DFT results

According to rev-vdW-DF2, HI adsorbed on Rh(111) with a precoverage of 9.9 CO nm⁻² (cell cross-section 1.01 nm^2) (remark: the layer rearranges into a higher form than its reference, and a lower one may exist) has a net Bader charge of the adsorbate of 0.37 e, an adsorption-induced work function change of -0.38 eV and a highest unscaled harmonic adsorbate frequency ω_max of 2011 cm^-1.
According to r2SCAN+rVV10, clean GaN(101̄0) with adsorbed SiH₃(NiPr₂) (intact molecule, surface coverage 1.01 nm^-2) (remark: at best metastable, as a reacted form is lower in r2SCAN+rVV10) has a net Bader charge of the adsorbate of 0.09 e and a vacuum level shift upon adsorption of -1.34 eV.
At the r2SCAN+rVV10 level, atomic N adsorbed on amorphous Si3N4 with 4.3 F and 4.3 NH per nm² (coverage of 0.86 nm⁻²) (remark: one small patch, and a learned potential made the glass; the surface is metastable, as it has a lower form; a bond of the surface opens) shows a net Bader charge of the adsorbate of -1.37 e, a vacuum level shift upon adsorption of 0.26 eV and an absolute net spin population of the adsorbate from Hirshfeld analysis of 0.30 Bohr magnetons.
According to rev-vdW-DF2, Al(N(CH3)2)(dmap) adsorbed on Al-terminated NiAl(100) (dmap: 1-dimethylamino-2-propoxide) has a net Bader charge of the adsorbate of -0.73 e, a work function change upon adsorption at one adsorbate per 1.49 nm² of -1.52 eV and a highest unscaled harmonic adsorbate frequency ω_max of 3048 cm^-1.
At the rev-vdW-DF2 level, MoO₂Br₂_ad on the Si termination of tetragonal MoSi₂(112) already bearing H adatoms at an areal density of 7.3 nm⁻² (cell cross-section 1.24 nm^2) (remark: the surface itself rearranges; the layer rearranges into a higher form than its reference, and a lower one may exist) shows a net Bader charge of the adsorbate of -2.73 e, an adsorption-induced work function change of 0.18 eV and a highest unscaled harmonic adsorbate frequency ω_max of 646 cm^-1.
At the rev-vdW-DF2 level, Co(CO)3(NO) adsorbed on Co/Si-terminated CoSi(100) precovered with 12.8 H per nm² (1.17 nm² cell) (remark: the layer rearranges into a higher form than its reference, and a lower one may exist; an adsorbed state may be short-lived; it may split as it lands) shows a net Bader charge of the adsorbate of -1.83 e, an adsorption-induced work function change of 0.14 eV and a highest unscaled harmonic adsorbate frequency ω_max of 2039 cm^-1.
At the rev-vdW-DF2 level, SiI2OCH(CH2N(CH3)2)(CH3) adsorbed on Ni/Si-terminated NiSi(111) precovered with 10.4 O per nm² (1.54 nm² cell) (remark: the surface itself rearranges; the layer rearranges into a lower form than its reference; an adsorbed state may be short-lived; may include a further rebuilding of the surface) shows a net Bader charge of the adsorbate of -0.06 e, an adsorption-induced work function change of -0.92 eV and a highest unscaled harmonic adsorbate frequency ω_max of 3095 cm^-1.
At the r2SCAN+rVV10 level, RuCp2 adsorbed on bare 4H-SiC(11-20) (intact molecule, surface coverage 0.93 nm^-2) (remark: partly dissociated, with a bond stretched by over 18%) shows a net Bader charge of the adsorbate of -0.51 e and a vacuum level shift upon adsorption of -1.40 eV.
At the rev-vdW-DF2 level, Al(CH3)3 adsorbed on Al-terminated θ-CuAl2(001) precovered with 1.1 iPr-amd per nm² (1.83 nm² cell, iPr-amd: N,N'-diisopropylacetamidinate) shows a net Bader charge of the adsorbate of -0.32 e, an adsorption-induced work function change of 0.11 eV and a highest unscaled harmonic adsorbate frequency ω_max of 3018 cm^-1.
At the rev-vdW-DF2 level, AlCl3 adsorbed on Al/Co-terminated CoAl(110) precovered with 17.6 Co per nm² (0.91 nm² cell) (remark: an adsorbed state may be short-lived; it may split as it lands) shows a net Bader charge of the adsorbate of -0.08 e, an adsorption-induced work function change of 0.30 eV and a highest unscaled harmonic adsorbate frequency ω_max of 535 cm^-1.
According to rev-vdW-DF2, SiH₂Cl* on Si-terminated CoSi₂(111) precovered by PF₃* at 1.8 nm⁻² (cell cross-section 1.12 nm^2) has a net Bader charge of the adsorbate of -0.03 e, an adsorption-induced work function change of 0.19 eV and a highest unscaled harmonic adsorbate frequency ω_max of 2089 cm^-1.
According to r2SCAN+rVV10, SiMe4 adsorbed on α-cristobalite SiO2(101) with 4.9 F per nm² (coverage 0.61 per nm², intact) has a net Bader charge of the adsorbate of 0.02 e and a vacuum level shift upon adsorption of -0.09 eV.